HSE06 predicts that the (100) surface of Fe4Pt2Pd3 in C2/m (8.0 Å film) has a density of electronic states g(E) within roughly 0.2 eV on either side of the Fermi level of 0.336 states/eV per atom, a degree of spin polarisation around EF of -31.61 % and a highest spin moment of any atom of 3.611 μB.
r²SCAN gives a film with its surfaces parallel to the (111) planes of V (~8 Å thick) a density of electronic states g(E) within roughly 0.2 eV on either side of the Fermi level of 1.587 states/eV per atom.
HSE06 predicts that HfZrAuAg in P4mm has a density of electronic states g(E) within roughly 0.2 eV on either side of the Fermi level of 0.421 states/eV per atom and an avg. Fermi velocity vF of 5.428 10⁵ m/s.
LDA predicts that Zr₂NbTe₆ in C2/m has a density of electronic states g(E) within roughly 0.2 eV on either side of the Fermi level of 0.537 states/eV per atom.
HSE06 predicts that ScAuCuGa(110) in F-43m (6.7 Å thin film) has a density of electronic states g(E) within roughly 0.2 eV on either side of the Fermi level of 0.361 states/eV per atom.
HSE12 gives In₃Se₂ in R-3m a density of electronic states g(E) within roughly 0.2 eV on either side of the Fermi level of 0.189 states/eV per atom.
HSE06 gives a (001) film of TiGa2 (about 12 Å thick, with Ge for the outermost Ga) a density of electronic states g(E) within roughly 0.2 eV on either side of the Fermi level of 0.384 states/eV per atom.
PBEsol predicts that HfNb₂Si₂(100) in P4/mbm (3.4 Å thin film) has a density of electronic states g(E) within roughly 0.2 eV on either side of the Fermi level of 1.528 states/eV per atom.